First-principles data

Calculations on MnP-type nickel monosilicide with WC (remark: doubtful: it includes the strain energy of another functional's geometry) yield an enthalpy of formation of -0.57 eV/atom. Measurements on it find a formation enthalpy of -20.5 kcal/mol (298 K).
Calculations on tetragonal CoAg (space group P4/nmm) with GGA-PBE (remark: doubtful: it includes the strain energy of another functional's geometry) yield an enthalpy of formation of 0.27 eV/atom.
With PBE+D3, we obtain for monoclinic ordered In₀.₇₅Ga₀.₂₅Te₀.₂₅Se₀.₇₅ (space group Cm) (remark: doubtful: it includes the strain energy of another functional's geometry) an enthalpy of formation of -0.49 eV/atom.
Calculations on Ga2InSb3 (space group P3m1) with PET-MAD-S 1.6 (machine-learned potential) yield an enthalpy of formation of -0.22 eV/atom.
Calculations on zircon-type hafnium(IV) silicate with MACE-MPA-0+D3(BJ) (machine-learned potential) yield an enthalpy of formation of -3.45 eV/atom. As measured, it has a formation enthalpy of -2050.6 kJ/mol (hafnon (zircon structure), 298 K, drop solution calorimetry).
Calculations on monoclinic ordered Ga₀.₅Al₀.₅As₀.₂₅Sb₀.₇₅ (space group Pm) with TPSS (remark: doubtful: it includes the strain energy of another functional's geometry) yield an enthalpy of formation of -0.18 eV/atom.
Calculations on trigonal ordered Al₀.₂₅Ga₀.₇₅Te₀.₅Se₀.₅ (space group P3m1) with PET-OMat-S+D3(BJ) (machine-learned potential) yield an enthalpy of formation of -0.43 eV/atom.
Calculations on MnP-type vanadium(II) sulfide with GGA-PBE yield an enthalpy of formation of -0.91 eV/atom. As measured, VS (phase not stated) has a formation enthalpy of -188 kJ/mol (298 K).
With GGA-PBE, we obtain for rhombohedral Co₃PtSi₄ (space group R3) (remark: doubtful: it includes the strain energy of another functional's geometry) an enthalpy of formation of -0.50 eV/atom.
Calculations on rhombohedral GaS (gallium monosulfide) (space group R3̄m) with PBEsol+D3(BJ) (remark: doubtful: it includes the strain energy of another functional's geometry) yield an enthalpy of formation of -0.72 eV/atom. In the lab, GaS (P63/mmc) shows a formation enthalpy of -209.2 kJ/mol (298.15 K).
Calculations on monoclinic ordered WSe₁.₇₅Te₀.₂₅ (space group Pm) with r2SCAN+D3(BJ) yield an enthalpy of formation of -0.54 eV/atom.
Calculations on a two-dimensional (2D) nanosheet of rhombohedral ordered InTe₀.₅Se₀.₅ (space group R3m) (1 layer) with r²SCAN (remark: doubtful: it includes the strain energy of another functional's geometry) yield an enthalpy of formation of -0.55 eV/atom.
With GGA-PBE, we obtain for monoclinic HfW₃O₈ (space group C2/m) (remark: doubtful: it includes the strain energy of another functional's geometry) an enthalpy of formation of -2.13 eV/atom.
Calculations on monoclinic ordered RuGe₀.₅Si₀.₅ (space group P2₁) with r²SCAN yield an enthalpy of formation of -0.45 eV/atom.
Calculations on monoclinic Ti₃Cr₃S (space group Cm) with PET-OMat-S (machine-learned potential) yield an enthalpy of formation of -0.11 eV/atom.
Calculations on rhombohedral ordered Sc₀.₈In₀.₂N (space group R3̄m) with GGA-PBE yield an enthalpy of formation of -1.45 eV/atom.
With SevenNet-l3i5 (machine-learned potential), we obtain for orthorhombic Ni₄Pt₂Si₃ (space group Amm2) an enthalpy of formation of -0.60 eV/atom.
Calculations on FeTi2S4 (space group C2/m) with PET-OMat-S (machine-learned potential) yield an enthalpy of formation of -1.14 eV/atom.
Calculations on trigonal Sc₂Ge₂S₅ (space group P3̄m1) with LDA yield an enthalpy of formation of -1.27 eV/atom.
With PET-OMat-S (machine-learned potential), we obtain for Sc2In4AlGaN8 (space group Amm2) (remark: doubtful: the cells may differ in a second way, such as a distortion that only some of them made, so their differences needn't come from the stated change) an enthalpy of formation of -0.41 eV/atom.
Calculations on zinc-blende Sn₀.₅Ge₀.₅ with LDA yield an enthalpy of formation of 0.04 eV/atom.
With PET-OMAD-S (machine-learned potential), we obtain for h-TiAl₂ an enthalpy of formation of -0.44 eV/atom.
With GGA-PBEsol, we obtain for trigonal Li₂ZnSi₃ (space group P3m1) (remark: doubtful: it includes the strain energy of another functional's geometry) an enthalpy of formation of -0.13 eV/atom.
With RPBE+D3, we obtain for rhombohedral MgSiO₃ (magnesium metasilicate) (space group R32) (remark: doubtful: it includes the strain energy of another functional's geometry) an enthalpy of formation of -2.53 eV/atom. Experiment gives MgSiO3 (enstatite, Pbca) a formation enthalpy of -1548.9 kJ/mol, or -3.2107 eV/atom (298 K).